formula; space group; system; functional; remark; result
HfZrCN; I-4m2; -; HSE06; -; density of states within about 0.2 eV of the Fermi energy 0.177 states/eV per atom
Pb2Ge3C; Cm; -; LDA; -; density of states within about 0.2 eV of the Fermi energy 0.147 states/eV per atom
Heusler alloy Ru2TiGe; -; +1.8% shear strain between [110] and [001]; PBEsol; -; "density of states within about 0.2 eV of the Fermi energy 0.046 states/eV per atom; strain energy per atom 1.661 meV/atom; τ 2.165 GPa"
ZnSnBaSb2; Cmc21; -; r2SCAN+SOC; -; density of states within about 0.2 eV of the Fermi energy 0.085 states/eV per atom
AlMo3; Cmcm; on the lattice of Ta3Al; PBEsol; doubtful: a control may not isolate what it is meant to, or may not be quite as described; density of states within about 0.2 eV of the Fermi energy 0.590 states/eV per atom
Au5Pd; Cmmm; -; r2SCAN+rVV10; -; density of states within about 0.2 eV of the Fermi energy 0.295 states/eV per atom
Fe3Mn2; C2/m; -; HSE06; -; "density of states within about 0.2 eV of the Fermi energy 0.299 states/eV per atom; DOS spin polarization near EF -10.51 %; max. atomic spin moment ms 4.023 Bohr magnetons"
RuSi; Pnma; on the lattice of NiSi; HSE06; -; density of states within about 0.2 eV of the Fermi energy 0.451 states/eV per atom
Al2ZnAgCa; Imm2; on the lattice of SrAgZnAl2; HSE12s+SOC; -; density of states within about 0.2 eV of the Fermi energy 0.372 states/eV per atom
InWHf2; P4/mmm; -; PBEsol; -; "density of states within about 0.2 eV of the Fermi energy 0.512 states/eV per atom; mean Fermi speed 4.645 10⁵ m/s; isotropic shear modulus μ (Hill approximation) 65.89 GPa; Young's modulus (Voigt–Reuss–Hill average) 170.9 GPa; c11 226.4 GPa; c12 112.4 GPa"
GaYLa2; P4/mmm; -; r²SCAN; doubtful; density of states within about 0.2 eV of the Fermi energy 0.934 states/eV per atom
CoAgB; P4/nmm; -; HSE06; -; density of states within about 0.2 eV of the Fermi energy 0.223 states/eV per atom
PtAl3; P21/m; -; r2SCAN+SOC; -; density of states within about 0.2 eV of the Fermi energy 0.308 states/eV per atom
Al3AgNiPt; P4mm; on the lattice of PtNiCuAl3; SCAN; -; density of states within about 0.2 eV of the Fermi energy 0.265 states/eV per atom
V2WMo; Fm-3m; at 6 GPa; LAK; -; "density of states within about 0.2 eV of the Fermi energy 0.835 states/eV per atom; mean Fermi speed 5.516 10⁵ m/s"
RuGe2; C2/m; -1% uniaxial strain along [100]; PBEsol; -; "density of states within about 0.2 eV of the Fermi energy 0.247 states/eV per atom; strain energy per atom 1.527 meV/atom; tension-positive uniaxial stress -3.085 GPa"